Simulation summary

## second intermediate in the aqueous cleavage of the Sn-O bond of Sn(OH)3-OZn(OH)(H2O)2 (a cluster model of an oxide of In, Ga, Zn or Sn, such as IGZO or ITO) by oxalic acid, 3 further explicit waters, etchant at 1 mol/L, a path on which the metal first binds the new group; at this point: with the bond whole and a new group other than water on the metal
ωB97M-V/SMD//B3LYP-D4 results
Sn-O Wiberg bond order (bond to the leaving group): 0.49
intrinsic atomic orbital charge on the central Sn: 1.95 e
intrinsic atomic orbital charge on the leaving O: -0.97 e

## amorphous In-Ga-O with In:Ga = 2:1, O atom (neighbours Ga at 1.86 Å (which has 4 O), In at 2.11 Å (5 O), In at 2.11 Å (6 O); 2.78 Å from the defect) at an O vacancy (charge +2; the missing O was bonded to 3 In and 1 Ga; nearest metals In at 2.4 Å, Ga at 2.5 Å, In at 2.5 Å, In at 2.6 Å and Ga at 3.3 Å)
HSE06 ΔSCF on r2SCAN geometries results
remark: not checked against measurements; a learned potential made the glass; includes a lasting rearrangement of the glass; without the cell's charged background, about 0.2 eV higher per unit of positive charge
core-level O 1s binding-energy shift (relative to its element's mean in the defect-free film): 0.49 eV

## wurtzite Zn$_{0.67}$Mg$_{0.33}$O:In with 4.17% cation-site substitution and 2.08% of cation sites vacant for charge compensation, stress-free, one quasi-random Zn29Mg16In2O48 cell
DFT-PBEsol results
remark: the same calculation in r2SCAN+rVV10 missed its lab check
optical permittivity perpendicular to c: 4.14
optical permittivity along c: 4.22

## monoclinic BiSbTe$_3$ [P2/m], bismuth-site beryllium (BeBi), an ordered alloy
r2SCAN+rVV10 results
distance from the Be atom to its nearest neighbour, Te (charge -1): 2.40 Å
displacement of the Be atom from the lattice site (charge -1): 1.09 Å